formula & case & theory & remark & Ni 2p3/2 relative binding energy (substrate line set to zero) [eV] \\
\hline
bare NiSi(010), in the setting Pnma, whose b is the shortest axis & surface Ni atom (bonded to 4 Si, and to 2 C of the adsorbate; 0.2 Å above the adsorbate-free surface's top heavy atom) beside intact adsorbed hexafluoroacetylacetone (enol), coverage 0.89 per nm² & PBEsol ΔSCF on r2SCAN+rVV10 geometries & its lab check passed, but had no case like this; the thin slab distorts; the surface is metastable, as it has a lower form & -0.22 \\